Calculated properties

Formula, Symmetry, System, measured, Theory, Result
Mg₈S₇Se, No. 156, -, -, PBE, lattice parameter a 4.056 Å; unit-cell parameter c 26.40 Å; calculated density 2.197 g/cm3; average nearest-neighbor distance ⟨dNN⟩ 2.471 Å; shortest Mg–neighbor distance in the first coordination shell 2.460 Å; maximum first-shell bond length around magnesium 2.595 Å
AlGa₂As₃, No. 44, -, -, PBE, lattice parameter a 4.064 Å; lattice constant b 12.19 Å; unit-cell parameter c 5.743 Å; calculated density 4.568 g/cm3; average nearest-neighbor distance ⟨dNN⟩ 2.484 Å
β-tantalum metal, No. 136, "(001) biaxial strain, ε = -1%", "unstrained Ta (β, P42/mnm): a = 10.194, c = 5.313 Å, density = 16.326 g/cm³", PBE, lattice parameter a 10.14 Å; unit-cell parameter c 5.392 Å; calculated density 16.25 g/cm3; average nearest-neighbor distance ⟨dNN⟩ 2.727 Å; shortest Ta–neighbor distance in the first coordination shell 2.686 Å; maximum first-shell bond length around tantalum 3.357 Å
Ca2MnIn8, P4/mmm, -, -, PBE, lattice parameter a 4.754 Å; unit-cell parameter c 12.36 Å